1. Mo (Im-3m), randomly placed Ir atoms on Mo sites, 3.0 per 100 lattice sites: GGA-PBEsol closest Ir···Ir contact 2.88 Å, minimum interatomic distance r_min for Ir-Mo pairs 2.64 Å, closest Mo···Mo contact 2.61 Å